## M-phase (P21/c) HfO2 (-111) film with 6 layers of metal ions and vacuum on both sides, bare, doped with 1 Ta for Hf and 1 N for O per 44 Å² cell, dopants in the second cation layer
r²SCAN+rVV10 results
remark: not checked against measurements
solution energy (taking up monoclinic TaON and giving off monoclinic HfO2): 0.306 eV per Ta
change on doping in the vacuum-level step (face near the dopants minus far face): 0.14 eV